Calculated properties

Crystal  Symmetry  Case  Method  Result
orthorhombic Y2CoB10 (yttrium cobalt boride)  Pbam, No. 55  -  r2SCAN  shear modulus μ 128 GPa; Young's modulus 316 GPa; Poisson ratio 0.23; density ρ 4.53 g/cc; bulk modulus −V(∂P/∂V) 194 GPa; universal anisotropy index (5G_V/G_R + K_V/K_R − 6) 1.2
rhombohedral Sn4Bi2Sb (tin bismuth antimonide)  R-3m, No. 166  -  r2SCAN+rVV10  Bi 6p electron count per atom (filled states) 3.2; barycentre of the filled part of the Bi 6p band referenced to the Fermi energy -2.70 eV; Sb 5s electron count per atom (filled states) 1.6; barycentre of the filled part of the Sb 5s band referenced to the Fermi energy -9.32 eV; Sb 5p electron count per atom (filled states) 3.4; barycentre of the filled part of the Sb 5p band referenced to the Fermi energy -3.09 eV
Sc4Cu2In5  P2/m  -  r2SCAN  elastic tensor component C44 58.8 GPa; elastic tensor component C55 37.1 GPa; elastic tensor component C66 64.6 GPa; elastic tensor component C15 -12.7 GPa; elastic tensor component C25 1.4 GPa; elastic tensor component C35 4.3 GPa
tetragonal ScTiAg4Al2 intermetallic  P4/mmm, No. 123  -  r2SCAN  ε′(633 nm) 4.3; Im(ε) at 633 nm 13
tetragonal LaTcNiSi2 (lanthanum technetium nickel silicide)  I-4m2, No. 119  -  r2SCAN  La 5d PDOS at E_F (states/eV/La atom) 0.98; La 4f PDOS at E_F (states/eV/La atom) 0.093; Tc 4d PDOS at E_F (states/eV/Tc atom) 0.98; Ni 3d PDOS at E_F (states/eV/Ni atom) 0.32; Si 3p PDOS at E_F (states/eV/Si atom) 0.33
hexagonal YRu3Si2 (yttrium ruthenium silicide)  P6/mmm, No. 191  -  r2SCAN  Y 4d PDOS at E_F (states/eV/Y atom) 0.35; Ru 4d PDOS at E_F (states/eV/Ru atom) 0.84; Si 3p PDOS at E_F (states/eV/Si atom) 0.19
cubic YRuIn3 intermetallic  Pm-3m, No. 221  Mössbauer signal from 99Ru nuclei  r2SCAN  ruthenium isomer shift referenced to metallic ruthenium -0.63 mm/s; electric quadrupole interaction parameter eQV_zz for ruthenium 0.16 mm/s; electric field gradient V_zz at Ru 2.09 ×10²¹ V/m²; (V_xx − V_yy)/V_zz at the Ru site 0.00
rhombohedral Ag2Cr3SbS8  R-3m, No. 166  -  r2SCAN  average QTAIM charge of Ag 0.46 e; average QTAIM charge of Cr 1.42 e; average QTAIM charge of Sb 1.67 e; average QTAIM charge of S -0.86 e